When lead cobalt fluoride (PbCoF6) [C2/m, monoclinic] is calculated with r2SCAN+U, the heat of formation is -2.20 eV per atom.

When NaCa2Ru2Si2 [I4/mmm] is calculated with r²SCAN, the heat of formation is -0.59 eV per atom.

When CsBa3SiCl3 [Pm-3m, cubic] is calculated with r²SCAN, the heat of formation is -1.82 eV per atom.

We ran r²SCAN on yttrium nickel silicide (Y4Ni4Si7) [Cmcm, orthorhombic] and found that its heat of formation is -0.87 eV per atom.